Computed values

When interstitial F at the MoSi$_2$(110)/TaN(0001) coincidence interface (tetragonal MoSi$_2$, N-terminated WC-type TaN) (one solute atom per 0.71 nm², with TaN strained 2.8% and 2.5% to fit a 4:9 surface-cell match at 0.1° rotation) is calculated with RPBE (remark: not checked against measurements; an idealized interface, with no sites tried inside the TaN), the ground-state-site segregation energy from an interstitial site in bulk MoSi$_2$ (negative if energetically favourable) is -4.78 eV.